## Al2TaO4N (Pnma)
r2SCAN results
mean atomic volume: 10.7 Å3/atom

## In₆SnO₇(OH)₇ (P1)
r2SCAN results
mean atomic volume: 10.2 Å3/atom

## Li₂BaCd₄ (I4/mmm)
r2SCAN results
mean atomic volume: 24.6 Å3/atom

## Sr2Bi4Ti5O18 (Aea2)
r²SCAN+rVV10 results
mean atomic volume: 12.4 Å3/atom

## Li₂MgGa (P4/nmm)
r2SCAN results
mean atomic volume: 16.9 Å3/atom

## Fe₄Pd₃Pt (P4/mmm)
r2SCAN results
mean atomic volume: 13.8 Å3/atom

## Fe₆Co (R-3m)
r2SCAN results
mean atomic volume: 11.5 Å3/atom

## Fe₉Sn (P4/m)
r2SCAN results
mean atomic volume: 12.6 Å3/atom

## HfNbN₂ (I4₁/amd)
r2SCAN results
mean atomic volume: 11.2 Å3/atom

## Sb₄Si₃O₁₂ (C2)
r2SCAN results
mean atomic volume: 17.2 Å3/atom

## Li₂Cu (P6/mmm)
r2SCAN results
mean atomic volume: 13.6 Å3/atom

## AgUS₃ (R-3)
r2SCAN results
mean atomic volume: 23.8 Å3/atom